Calculated properties

Q: What does r2SCAN+rVV10 give for an unsupported (001) nanosheet comprising 6 cationic layers of t-ZrO2 (P42/nmc) (indexed with a = 3.6 Å, b = 3.6 Å, c = 5.2 Å, coverage of 2 HF per 26 Å² on each surface) (remark: not checked against measurements; it may have no barrier to the lower form; only metastable)?
A: The mean bond length of F bound to 3 cations (inside the film) is 2.28 Å and the mean Bader charge of F bound to 3 cations (inside the film) is -0.82 e.

Task: estimate the r2SCAN+rVV10 result for an isolated slab with 3 metal-atom layers built from bulk P21/c HfO2 in the (-111) orientation (4 × (O → 2 F) per face per cell, cell area 44 Å²) (remark: not checked against measurements).
Answer: mean bond length of F bound to 3 cations (inside the film) 2.30 Å and mean Bader charge of F bound to 3 cations (inside the film) -0.80 e